Simulation summary

1. the 180° domain wall on (100) in polar orthorhombic (Pca21) ZrO2, with the tetragonal pattern kept and the polar layers in register, at +2% biaxial strain across the polar axis: r2SCAN+rVV10 Zr mean bond length (domain interior) 2.181 Å, Zr mean bond length (domain wall) 2.180 Å, mean Zr bond length at the transition state for domain-wall motion 2.196 Å